amorphous InGaZnO<sub>4</sub> with a low mass density of 5.24 g cm⁻³, O atom (bonded to 2 Ga and 1 Zn at 1.83 to 2.09 Å), defect-free, quenched sample 5 by LAK on r2SCAN geometries (remark: such values missed their lab check; a learned potential made the glass) => quadrupole coupling C_Q of ¹⁷O 4.24 MHz
a-InGaZnO (In:Ga:Zn = 2:1:1), O atom (bonded to 2 In and 1 Ga at 1.87 to 2.20 Å), defect-free, quenched sample 2 by r2SCAN (remark: such values missed their lab check; a learned potential made the glass) => quadrupole coupling C_Q of ¹⁷O 4.44 MHz, field-gradient asymmetry η 0.66
a-InGaZnO (In:Ga:Zn = 1:1:2), O atom (bonded to 1 Ga and 2 Zn; 2.95 Å from the defect) at interstitial H (charge -1; as a hydroxyl; nearest metals Zn at 2.4 Å, Zn at 2.4 Å, Zn at 2.5 Å, Ga at 2.8 Å and In at 3.0 Å) by LAK on r2SCAN geometries (remark: such values missed their lab check; a learned potential made the glass; it may ionize in a larger cell; metals trap two of the electrons, and in HSE06 such forms are almost never as stable as charge +1) => quadrupole coupling C_Q of ¹⁷O 5.80 MHz